Calculated properties

Ca$_2$MgGa$_3$Al$_4$ (P$\bar{4}$m2, tetragonal) was studied in r²SCAN, where its density of states N(E) averaged over approximately E$_F$ ± 0.4 eV equals 0.248 states/eV per atom.